{"formula": "Ni1 V7", "sg": "I4/mmm", "case": "Mn substitutional on Ni, 1 in 4", "xc": "r²SCAN", "cell length a [Å]": 4.165, "lattice parameter c [Å]": 11.81, "average nearest-neighbor distance at the 8-coordinate dopant site [Å]": 2.509, "volumetric strain based on volume per atom [%]": -0.106}
{"formula": "Ba2 Cu1 Ga7", "sg": "Cmm2", "case": "Sn substitutional on Ga (site 1 of 5), 1 in 21", "xc": "r²SCAN", "cell length a [Å]": 6.398, "b [Å]": 6.394, "lattice parameter c [Å]": 10.83, "average nearest-neighbor distance at the 5-coordinate dopant site [Å]": 2.812, "volumetric strain based on volume per atom [%]": 1.552}
{"formula": "Hf4 N7 Ti1 Zr2", "sg": "R3m", "case": "O substitutional on N (site 4 of 7), 4.76% O", "xc": "r²SCAN", "cell length a [Å]": 3.187, "lattice parameter c [Å]": 54.76, "average nearest-neighbor distance at the 6-coordinate dopant site [Å]": 2.357, "volumetric strain based on volume per atom [%]": 0.121}
{"formula": "As1 Au1 Te1", "sg": "P-1", "xc": "GGA-PBEsol", "cell length a [Å]": 4.085, "b [Å]": 5.918, "lattice parameter c [Å]": 6.653}
{"formula": "Ge2 S1 Sn2 Te3", "sg": "Cm", "xc": "GGA-PBEsol", "cell length a [Å]": 7.277, "b [Å]": 4.199, "lattice parameter c [Å]": 14.14, "D_calc [g/cm3]": 6.223, "⟨dNN⟩ [Å]": 2.862, "S–neighbour distance averaged over the 6 closest atoms [Å]": 2.837}
{"formula": "Fe1 Ni4 Zn3", "sg": "P4/mmm", "case": "Ag substitutional on Ni (next to 4 Fe, 4 Ni and 4 Zn), 12.5% Ag", "xc": "r²SCAN", "cell length a [Å]": 2.653, "lattice parameter c [Å]": 13.61, "average nearest-neighbor distance at the 12-coordinate dopant site [Å]": 2.665, "volumetric strain based on volume per atom [%]": 3.731}
{"formula": "H4 Pt1 Sr2", "sg": "I4/mmm", "case": "Co substitutional on Pt, 1 in 5", "xc": "r²SCAN", "cell length a [Å]": 3.816, "lattice parameter c [Å]": 14.12, "average nearest-neighbor distance at the 2-coordinate dopant site [Å]": 1.572, "volumetric strain based on volume per atom [%]": 0.020}
{"formula": "TaMn4Al3", "sg": "P4/mmm", "xc": "r²SCAN", "cell length a [Å]": 3.051, "lattice parameter c [Å]": 11.59}
{"formula": "TaIrSi", "sg": "Pnma", "case": "Bi substituting for Ir, 1 in 8", "xc": "r²SCAN", "cell length a [Å]": 6.444, "b [Å]": 3.823, "lattice parameter c [Å]": 7.396, "average nearest-neighbor distance at the 4-coordinate dopant site [Å]": 2.678, "volumetric strain based on volume per atom [%]": 3.482}
{"formula": "Mo5Se8Te2", "case": "sheet", "xc": "GGA-PBEsol", "cell length a [Å]": 3.312, "b [Å]": 28.61, "thickness between the outermost atoms [Å]": 3.843}
{"formula": "Cl3 H4 K1 Mn1 O2", "sg": "P-1", "case": "F substitutional on O (site 2 of 2), 1 in 8", "xc": "GGA-PBEsol", "cell length a [Å]": 6.361, "b [Å]": 6.911, "lattice parameter c [Å]": 8.917, "average nearest-neighbor distance at the 2-coordinate dopant site [Å]": 1.320, "volumetric strain based on volume per atom [%]": -0.588}
{"formula": "CdP2", "sg": "Pna21", "case": "Au substituting for Cd, 12.5% Au", "xc": "r²SCAN", "cell length a [Å]": 9.869, "b [Å]": 5.419, "lattice parameter c [Å]": 5.160, "average nearest-neighbor distance at the 4-coordinate dopant site [Å]": 2.478, "volumetric strain based on volume per atom [%]": -1.681}
{"formula": "Cu3 S4 Sb1", "sg": "Pmn2_1", "case": "Co substitutional on Cu (site 1 of 2), 1 in 12", "xc": "r²SCAN", "cell length a [Å]": 7.528, "b [Å]": 6.514, "lattice parameter c [Å]": 6.304, "average nearest-neighbor distance at the 4-coordinate dopant site [Å]": 2.126, "volumetric strain based on volume per atom [%]": -0.165}
{"formula": "B2 Ga1 Ge1 Hf4", "sg": "Amm2", "xc": "r²SCAN", "cell length a [Å]": 13.88, "b [Å]": 3.389, "lattice parameter c [Å]": 5.868, "D_calc [g/cm3]": 10.56, "⟨dNN⟩ [Å]": 2.491, "Ga–neighbour distance averaged over the 6 closest atoms [Å]": 2.976}
{"formula": "Al1 Fe3 Ga1", "sg": "R-3m", "xc": "GGA-PBEsol", "cell length a [Å]": 4.947, "lattice parameter c [Å]": 18.29}
{"formula": "Be1 Cd1 S4 Zn2", "sg": "Cm", "case": "N substitutional on S (site 2 of 8), 12.5% N", "xc": "r²SCAN", "cell length a [Å]": 24.86, "b [Å]": 3.658, "lattice parameter c [Å]": 6.439, "average nearest-neighbor distance at the 4-coordinate dopant site [Å]": 2.001, "volumetric strain based on volume per atom [%]": -7.034}